Simulation summary

formula & case & theory & remark & result \\
\hline
amorphous indium gallium zinc oxide with an atomic ratio of In:Ga:Zn = 2:1:1 & O atom (bonded to 2 In and 1 Ga; 2.74 Å from the defect) at an O vacancy holding one H (charge -1; as H on metal; the missing O was bonded to 1 Ga and 2 Zn; nearest metals Zn at 1.6 Å, Ga at 1.6 Å, Zn at 2.2 Å, Zn at 2.6 Å and In at 3.3 Å) & r²SCAN & not checked against measurements; a learned potential made the glass; the structure isn't a minimum in HSE06; it may ionize in a larger cell; metals trap two of the electrons, and in HSE06 such forms are almost never as stable as charge +1; without the cell's charged background, about 0.2 eV higher per unit of positive charge; with the core hole its sign may differ & initial-state contribution to the O 1s binding energy shift from the average over O atoms in the defect-free film -0.19 eV; initial-state O 1s core-level binding energy shift relative to the same atom in the defect-free structure -0.04 eV \\
amorphous InGaZnO4 & O atom (bonded to 1 In and 3 Zn; to 1 In and 2 Zn without the defect; 2.38 Å from the defect) at an O vacancy holding two H (charge 0; as two H on metals; the missing O was bonded to 1 In, 1 Ga and 1 Zn; nearest metals Ga at 1.8 Å, Zn at 2.2 Å, In at 2.3 Å, Zn at 2.8 Å and Ga at 3.6 Å) & r²SCAN & not checked against measurements; a learned potential made the glass; includes a lasting rearrangement of the glass; with the core hole its sign may differ & initial-state contribution to the O 1s binding energy shift from the average over O atoms in the defect-free film 0.44 eV; initial-state O 1s core-level binding energy shift relative to the same atom in the defect-free structure 0.75 eV \\
amorphous indium gallium zinc oxide with an atomic ratio of In:Ga:Zn = 10:1:1 & O atom (bonded to 3 In and 1 Zn; 2.46 Å from the defect) at an O vacancy (charge 0; the missing O was bonded to 3 In; nearest metals In at 1.4 Å, In at 2.1 Å, In at 2.2 Å, In at 3.2 Å and In at 3.6 Å) & r²SCAN & not checked against measurements; a learned potential made the glass; with the core hole its sign may differ & initial-state contribution to the O 1s binding energy shift from the average over O atoms in the defect-free film 0.38 eV; initial-state O 1s core-level binding energy shift relative to the same atom in the defect-free structure 0.32 eV \\
amorphous In-Ga oxide (In:Ga = 2:1) & O atom (bonded to 1 In and 2 Ga; 3.02 Å from the defect) at an O vacancy (charge 0; the missing O was bonded to 2 In and 1 Ga; nearest metals In at 1.7 Å, In at 1.7 Å, Ga at 2.6 Å, Ga at 3.1 Å and Ga at 3.3 Å) & r²SCAN & not checked against measurements; a learned potential made the glass; it may ionize in a larger cell; with the core hole its sign may differ & initial-state contribution to the O 1s binding energy shift from the average over O atoms in the defect-free film 0.05 eV; initial-state O 1s core-level binding energy shift relative to the same atom in the defect-free structure -0.21 eV \\
amorphous In-Zn oxide (In:Zn = 1:3) & O atom (bonded to 1 In and 3 Zn; 2.66 Å from the defect) at an O vacancy holding one H (charge +1; as H on metal; the missing O was bonded to 1 In and 3 Zn; nearest metals Zn at 1.7 Å, In at 2.1 Å, Zn at 2.2 Å, Zn at 2.5 Å and Zn at 3.1 Å) & r²SCAN & not checked against measurements; a learned potential made the glass; without the cell's charged background, about 0.2 eV higher per unit of positive charge; with the core hole its sign may differ & initial-state contribution to the O 1s binding energy shift from the average over O atoms in the defect-free film 0.43 eV; initial-state O 1s core-level binding energy shift relative to the same atom in the defect-free structure 0.29 eV \\
amorphous In-Ga-Zn oxide (In:Ga:Zn = 3:1:2) & O atom (bonded to 3 In and 1 Zn; 2.90 Å from the defect) at interstitial H (charge -1; as a hydroxyl; nearest metals Zn at 2.3 Å, Ga at 2.4 Å, Zn at 2.7 Å, In at 2.8 Å and Ga at 2.8 Å) & r²SCAN & not checked against measurements; a learned potential made the glass; it may ionize in a larger cell; metals trap two of the electrons, and in HSE06 such forms are almost never as stable as charge +1; includes a lasting rearrangement of the glass; without the cell's charged background, about 0.2 eV higher per unit of positive charge; with the core hole its sign may differ & initial-state contribution to the O 1s binding energy shift from the average over O atoms in the defect-free film 0.28 eV; initial-state O 1s core-level binding energy shift relative to the same atom in the defect-free structure 0.07 eV \\
amorphous indium gallium zinc oxide with an atomic ratio of In:Ga:Zn = 2:3:1 & O atom (bonded to 1 In and 2 Ga; 2.82 Å from the defect) at interstitial H (charge +1; as a hydroxyl; nearest metals In at 2.7 Å, In at 2.8 Å, In at 2.9 Å, In at 2.9 Å and In at 3.0 Å) & r²SCAN & not checked against measurements; a learned potential made the glass; without the cell's charged background, about 0.2 eV higher per unit of positive charge; with the core hole its sign may differ & initial-state contribution to the O 1s binding energy shift from the average over O atoms in the defect-free film 0.24 eV; initial-state O 1s core-level binding energy shift relative to the same atom in the defect-free structure 0.06 eV \\
amorphous In-Ga-Zn oxide (In:Ga:Zn = 5:1:6) & O atom (bonded to 2 In, 1 Ga and 1 Zn; 3.35 Å from the defect) at an O vacancy (charge 0; the missing O was bonded to 1 In, 1 Ga and 1 Zn; nearest metals Zn at 1.5 Å, Ga at 1.7 Å, In at 2.7 Å, Zn at 3.2 Å and Zn at 3.4 Å) & r²SCAN & not checked against measurements; a learned potential made the glass; it may ionize in a larger cell; with the core hole its sign may differ & initial-state contribution to the O 1s binding energy shift from the average over O atoms in the defect-free film -0.28 eV; initial-state O 1s core-level binding energy shift relative to the same atom in the defect-free structure -0.40 eV \\
amorphous indium gallium zinc oxide with an atomic ratio of In:Ga:Zn = 1:1:4 & O atom (neighbours Zn at 1.98 Å (which has 3 O), Zn at 1.98 Å (4 O), In at 2.09 Å (5 O), In at 2.18 Å (6 O); 2.69 Å from the defect) at an O vacancy holding two H (charge 0; as two H on metals; the missing O was bonded to 1 In and 3 Zn; nearest metals Zn at 1.9 Å, Zn at 2.1 Å, Zn at 2.3 Å, In at 2.6 Å and Zn at 3.1 Å) & r²SCAN & not checked against measurements; a learned potential made the glass; with the core hole its sign may differ & initial-state contribution to the O 1s binding energy shift from the average over O atoms in the defect-free film 0.46 eV; initial-state O 1s core-level binding energy shift relative to the same atom in the defect-free structure 0.50 eV \\
amorphous indium gallium zinc oxide with an atomic ratio of In:Ga:Zn = 4:2:3 & O atom (bonded to 1 In, 1 Ga and 1 Zn; 2.75 Å from the defect) at an O vacancy holding one H (charge -1; as H on metal; the missing O was bonded to 3 In and 1 Zn; nearest metals In at 1.9 Å, In at 2.2 Å, In at 2.2 Å, In at 2.4 Å and Zn at 2.9 Å) & r²SCAN & not checked against measurements; a learned potential made the glass; it may ionize in a larger cell; metals trap two of the electrons, and in HSE06 such forms are almost never as stable as charge +1; without the cell's charged background, about 0.2 eV higher per unit of positive charge; with the core hole its sign may differ & initial-state contribution to the O 1s binding energy shift from the average over O atoms in the defect-free film 0.09 eV; initial-state O 1s core-level binding energy shift relative to the same atom in the defect-free structure 0.44 eV \\
amorphous indium gallium zinc oxide with an atomic ratio of In:Ga:Zn = 1:3:2 & O atom (bonded to 2 Ga and 1 Zn; 3.81 Å from the defect) at an O vacancy holding one H (charge -1; as H on metal; the missing O was bonded to 2 In and 1 Ga; nearest metals Ga at 1.8 Å, In at 1.8 Å, In at 2.0 Å, Ga at 3.2 Å and Ga at 3.2 Å) & r²SCAN & not checked against measurements; a learned potential made the glass; it may ionize in a larger cell; metals trap two of the electrons, and in HSE06 such forms are almost never as stable as charge +1; without the cell's charged background, about 0.2 eV higher per unit of positive charge; with the core hole its sign may differ & initial-state contribution to the O 1s binding energy shift from the average over O atoms in the defect-free film 0.13 eV; initial-state O 1s core-level binding energy shift relative to the same atom in the defect-free structure -0.05 eV \\
amorphous Ga-Zn oxide (Ga:Zn = 1:1) & O atom (neighbours Zn at 1.96 Å (which has 4 O), Zn at 1.98 Å (4 O), Zn at 2.02 Å (4 O), Zn at 2.09 Å (5 O)), defect-free, quenched sample 2 & r²SCAN & not checked against measurements; a learned potential made the glass & initial-state contribution to the O 1s binding energy shift from the average over O atoms in the defect-free film -0.32 eV \\
amorphous In-Ga oxide (In:Ga = 1:2) & O atom (bonded to 1 In and 2 Ga; 3.11 Å from the defect) at an O vacancy holding one H (charge -1; as H on metal; the missing O was bonded to 1 In and 3 Ga; nearest metals In at 2.0 Å, Ga at 2.1 Å, Ga at 2.2 Å, Ga at 2.4 Å and Ga at 3.2 Å) & r²SCAN & not checked against measurements; a learned potential made the glass; metals trap two of the electrons, and in HSE06 such forms are almost never as stable as charge +1; without the cell's charged background, about 0.2 eV higher per unit of positive charge; with the core hole its sign may differ & initial-state contribution to the O 1s binding energy shift from the average over O atoms in the defect-free film -0.42 eV; initial-state O 1s core-level binding energy shift relative to the same atom in the defect-free structure 0.12 eV \\
amorphous indium gallium zinc oxide with an atomic ratio of In:Ga:Zn = 2:1:3 & O atom (bonded to 1 Ga and 3 Zn; 3.09 Å from the defect) at an O vacancy (charge 0; the missing O was bonded to 2 In, 1 Ga and 1 Zn; nearest metals Ga at 1.7 Å, In at 2.1 Å, In at 2.4 Å, Zn at 2.7 Å and Zn at 2.9 Å) & r²SCAN & not checked against measurements; a learned potential made the glass; it may ionize in a larger cell; with the core hole its sign may differ & initial-state contribution to the O 1s binding energy shift from the average over O atoms in the defect-free film -0.20 eV; initial-state O 1s core-level binding energy shift relative to the same atom in the defect-free structure 0.03 eV \\
amorphous indium gallium zinc oxide with an atomic ratio of In:Ga:Zn = 1:2:1 & O atom (bonded to 3 Ga; 1.85 Å from the defect) at interstitial H (charge +1; as a hydroxyl; nearest metals Ga at 2.3 Å, Zn at 2.4 Å, Ga at 2.5 Å, Zn at 2.7 Å and Ga at 2.9 Å) & r²SCAN & not checked against measurements; a learned potential made the glass; without the cell's charged background, about 0.2 eV higher per unit of positive charge; with the core hole its sign may differ & initial-state contribution to the O 1s binding energy shift from the average over O atoms in the defect-free film 0.56 eV; initial-state O 1s core-level binding energy shift relative to the same atom in the defect-free structure 0.29 eV \\
amorphous indium gallium zinc oxide with an atomic ratio of In:Ga:Zn = 4:1:1 & O atom (bonded to 3 In and 1 Zn; 3.97 Å from the defect) at interstitial H (charge -1; as a hydroxyl; nearest metals Zn at 2.3 Å, In at 2.5 Å, In at 2.6 Å, In at 2.6 Å and In at 2.8 Å) & r²SCAN & not checked against measurements; a learned potential made the glass; it may ionize in a larger cell; metals trap two of the electrons, and in HSE06 such forms are almost never as stable as charge +1; without the cell's charged background, about 0.2 eV higher per unit of positive charge; with the core hole its sign may differ & initial-state contribution to the O 1s binding energy shift from the average over O atoms in the defect-free film -0.09 eV; initial-state O 1s core-level binding energy shift relative to the same atom in the defect-free structure 0.08 eV \\
amorphous indium gallium zinc oxide with an atomic ratio of In:Ga:Zn = 1:3:6 & O atom (bonded to 1 Ga and 2 Zn; 2.80 Å from the defect) at an O vacancy (charge +2; the missing O was bonded to 1 Ga and 3 Zn; nearest metals Zn at 1.9 Å, Zn at 2.4 Å, Ga at 2.8 Å, Zn at 3.0 Å and Zn at 3.1 Å) & r²SCAN & not checked against measurements; a learned potential made the glass; without the cell's charged background, about 0.2 eV higher per unit of positive charge; with the core hole its sign may differ & initial-state contribution to the O 1s binding energy shift from the average over O atoms in the defect-free film -0.13 eV; initial-state O 1s core-level binding energy shift relative to the same atom in the defect-free structure 0.06 eV \\
amorphous In-Ga oxide (In:Ga = 1:5) & O atom (bonded to 1 In and 2 Ga; 2.81 Å from the defect) at interstitial H (charge -1; as H on metal; nearest metals Ga at 1.6 Å, In at 2.5 Å, Ga at 3.0 Å, Ga at 3.2 Å and Ga at 3.5 Å) & r²SCAN & not checked against measurements; a learned potential made the glass; usually not the lowest form at this charge; without the cell's charged background, about 0.2 eV higher per unit of positive charge; with the core hole its sign may differ & initial-state contribution to the O 1s binding energy shift from the average over O atoms in the defect-free film -0.11 eV; initial-state O 1s core-level binding energy shift relative to the same atom in the defect-free structure -0.12 eV \\
amorphous In-Ga oxide (In:Ga = 3:1) & O atom (bonded to 3 In and 1 Ga; to 3 In without the defect; 3.20 Å from the defect) at an O vacancy (charge 0; the missing O was bonded to 3 In and 1 Ga; nearest metals Ga at 1.5 Å, In at 1.8 Å, In at 2.4 Å, In at 3.3 Å and Ga at 3.3 Å) & r²SCAN & not checked against measurements; a learned potential made the glass; with the core hole its sign may differ & initial-state contribution to the O 1s binding energy shift from the average over O atoms in the defect-free film 0.25 eV; initial-state O 1s core-level binding energy shift relative to the same atom in the defect-free structure 0.50 eV \\
amorphous indium gallium zinc oxide with an atomic ratio of In:Ga:Zn = 1:4:1 & O atom (bonded to 3 Ga; 2.86 Å from the defect) at an O vacancy (charge 0; the missing O was bonded to 1 In and 1 Ga; nearest metals Ga at 1.6 Å, In at 1.7 Å, Ga at 2.8 Å, Zn at 3.0 Å and Ga at 3.7 Å) & r²SCAN & not checked against measurements; a learned potential made the glass; with the core hole its sign may differ & initial-state contribution to the O 1s binding energy shift from the average over O atoms in the defect-free film 0.13 eV; initial-state O 1s core-level binding energy shift relative to the same atom in the defect-free structure -0.02 eV \\
amorphous In-Ga-Zn oxide (In:Ga:Zn = 1:1:2) & O atom (bonded to 1 Ga and 3 Zn; 2.61 Å from the defect) at interstitial H (charge -1; as H on metal; nearest metals Ga at 1.6 Å, Zn at 1.9 Å, Zn at 2.3 Å, In at 3.0 Å and Zn at 3.2 Å) & r²SCAN & not checked against measurements; a learned potential made the glass; usually not the lowest form at this charge; includes a lasting rearrangement of the glass; without the cell's charged background, about 0.2 eV higher per unit of positive charge; with the core hole its sign may differ & initial-state contribution to the O 1s binding energy shift from the average over O atoms in the defect-free film 0.12 eV; initial-state O 1s core-level binding energy shift relative to the same atom in the defect-free structure 0.06 eV \\
amorphous In-Ga-Zn oxide (In:Ga:Zn = 3:2:1) & O atom (bonded to 1 In, 1 Ga and 1 Zn; 3.27 Å from the defect) at an O vacancy holding two H (charge +2; as one H on metal and a hydroxyl; the missing O was bonded to 2 In and 1 Zn; nearest metals In at 1.9 Å, Zn at 2.3 Å, In at 2.6 Å, Ga at 2.9 Å and Ga at 3.3 Å) & r²SCAN & not checked against measurements; a learned potential made the glass; without the cell's charged background, about 0.2 eV higher per unit of positive charge; with the core hole its sign may differ & initial-state contribution to the O 1s binding energy shift from the average over O atoms in the defect-free film -0.29 eV; initial-state O 1s core-level binding energy shift relative to the same atom in the defect-free structure 0.52 eV \\
amorphous indium gallium zinc oxide with an atomic ratio of In:Ga:Zn = 5:1:3 & O atom (neighbours Ga at 1.83 Å (which has 4 O), Zn at 1.95 Å (4 O), In at 2.04 Å (6 O); 2.49 Å from the defect) at interstitial H (charge -1; as H on metal; nearest metals Zn at 1.6 Å, Zn at 1.7 Å, Zn at 2.9 Å, In at 2.9 Å and Ga at 3.0 Å) & r²SCAN & not checked against measurements; a learned potential made the glass; usually not the lowest form at this charge; without the cell's charged background, about 0.2 eV higher per unit of positive charge; with the core hole its sign may differ & initial-state contribution to the O 1s binding energy shift from the average over O atoms in the defect-free film -0.63 eV; initial-state O 1s core-level binding energy shift relative to the same atom in the defect-free structure -0.89 eV \\
amorphous Ga-Zn oxide (Ga:Zn = 2:1) & O atom (bonded to 2 Ga and 1 Zn; 3.89 Å from the defect) at interstitial H (charge -1; as a hydroxyl; nearest metals Zn at 2.6 Å, Zn at 2.6 Å, Zn at 2.6 Å, Zn at 2.7 Å and Zn at 2.7 Å) & r²SCAN & not checked against measurements; a learned potential made the glass; metals trap two of the electrons, and in HSE06 such forms are almost never as stable as charge +1; includes a lasting rearrangement of the glass; without the cell's charged background, about 0.2 eV higher per unit of positive charge; with the core hole its sign may differ & initial-state contribution to the O 1s binding energy shift from the average over O atoms in the defect-free film -0.46 eV; initial-state O 1s core-level binding energy shift relative to the same atom in the defect-free structure 0.09 eV \\
amorphous oxide of In and Zn in the atomic ratio 1:1 & O atom (bonded to 3 In and 1 Zn; to 3 In and 2 Zn without the defect; 3.57 Å from the defect) at interstitial H (charge -1; as a hydroxyl; nearest metals Zn at 2.3 Å, In at 2.5 Å, In at 2.6 Å, In at 2.8 Å and In at 2.8 Å) & r²SCAN & not checked against measurements; a learned potential made the glass; metals trap two of the electrons, and in HSE06 such forms are almost never as stable as charge +1; includes a lasting rearrangement of the glass; without the cell's charged background, about 0.2 eV higher per unit of positive charge; with the core hole its sign may differ & initial-state contribution to the O 1s binding energy shift from the average over O atoms in the defect-free film -0.20 eV; initial-state O 1s core-level binding energy shift relative to the same atom in the defect-free structure -0.25 eV \\